First-principles data

formula  symmetry  theory  result
Ba2I6V  P21/c, No. 14  r2SCAN+U+rVV10  electrons per atom (filled shells, Ba 5p) 6.0; band centre from the valence band top (filled shells, Ba 5p) -12.97 eV; electrons per atom (filled shells, V 3d) 3.7; band centre from the valence band top (filled shells, V 3d) -0.73 eV; electrons per atom (filled shells, I 5p) 5.6; band centre from the valence band top (filled shells, I 5p) -2.05 eV
C16H18FN  C2, No. 5  r2SCAN+rVV10  electron mass (along b) 5.0 m_e